First-principles data

[r²SCAN+rVV10] anti-aligned bilayer CdBr2 under interlayer sliding (initial stacking AbC AcB, final stacking AbC BaC), site letters run upward through the stack, cations lowercase and anions uppercase (remark: not checked against measurements): E_DW (shear wall, FK model) = 0.398 eV/nm, Frenkel-Kontorova tensile soliton energy = 0.688 eV/nm, tensile soliton width (Frenkel-Kontorova model) = 5.10 nm
[DFT-PBEsol] rock-salt MgO with 1 Ti for Mg and 2 Li for Mg in 16 formula units, lowest arrangement found, stress-free, space group I4/mmm, pseudocubic axes a ≤ b ≤ c, single domain at 0 K and fixed strain (remark: not checked against measurements; r2SCAN+rVV10 misses the rise in permittivity seen in real (Be,Mg)O films): ΔD/(ε_0 ΔE) along c between E = ±1 MV/cm = 13.7, polarization change ΔP along c under an applied field of 1 MV/cm = 1.13 μC cm⁻², stored energy density at 1 MV/cm along the c axis = 0.56 J/cm³
[r²SCAN+rVV10//rev-vdW-DF2] the reaction CCCC(CF)O* → CCCC(C)O* + F* on Al/Cu-terminated θ-CuAl2(101) (remark: not checked against measurements; the surface itself rearranges): ΔE_rxn (species adsorbed separately) = -2.12 eV
[PBEsol on rescaled r²SCAN geometries] TiC (titanium carbide) in Fm-3m, one S atom captured by the C monovacancy, S coordinated by 6 Ti, vacancy formation energy included, S referenced to S2 gas and removed C to elemental C (remark: not checked against measurements): solution energy E_sol excluding zero-point energy = -1.12 eV, heat of solution with the ZPE correction calculated in r2SCAN = -1.06 eV
[r²SCAN with half a core hole] amorphous Ga-Zn oxide (Ga:Zn = 1:5), O atom (of a hydroxyl; neighbours Ga at 1.84 Å (which has 4 O), Zn at 2.03 Å (4 O); H at 0.987 Å; 0.99 Å from the defect) at interstitial H (charge +1; as a hydroxyl; nearest metals Zn at 2.3 Å, Zn at 2.4 Å, Zn at 2.4 Å, Ga at 2.6 Å and Zn at 3.1 Å) (remark: such values missed their lab check; a learned potential made the glass; includes a lasting rearrangement of the glass): O K-edge onset energy relative to that of the same atom in the defect-free cell = 2.04 eV, O K-edge absorption centroid shift relative to the same atom without the defect = 1.87 eV
[DFT-HSE06] rutile SnO2 in P42/mnm, Al on Sn's site next to Ta on Sn's site, charge +1, spin 1/2, about Cs symmetry, nucleus: Sn with 6 O at 2.03 to 2.25 Å, 2.25 Å from the atom with the most spin: integrated spin magnetization in the atom's Voronoi volume = -0.006 electrons, l = 0 projected spin population in the atom's PAW sphere = -0.002 electrons, l = 1 component of the spin population in the atom's PAW sphere = -0.005 electrons, d-orbital spin population in the atom's PAW sphere = -0.003 electrons
[DFT-PBEsol] (Na, Nb) co-substituted perovskite BaTiO3 (1 Na on Ba sites and 1 Nb on Ti sites per 8 formula units), one stress-free quasi-random supercell, space group: R3m, pseudocubic axes: a ≤ b ≤ c, single domain, temperature: 0 K, strain: fixed (remark: the same calculation in r2SCAN+rVV10 missed its lab check; the cell is polar, so this may be a frozen ferroelectric's response): mean zero-frequency dielectric permittivity ε(0) = 71.4, a-axis static dielectric constant = 71.4, static dielectric constant along b = 71.4, static dielectric constant along c = 71.4
[LDA on r²SCAN+rVV10 geometries] a free-standing (111) film of 6 cation layers cut from polar orthorhombic (Pca21) ZrO2, polar axis c, with 1 × (OH⁻ added on the positive face and H⁺ added on the negative face), doped with 2 La for Zr and 1 O vacancy per 46 Å² cell, dopants in the outermost cation layer at the polarization's negative face (remark: not checked against measurements; includes a lasting rearrangement of the host; sensitive to the arrangement of H): change in vacuum-level discontinuity on dopant incorporation (surface with positive polarization charge minus surface with negative polarization charge) = 0.58 eV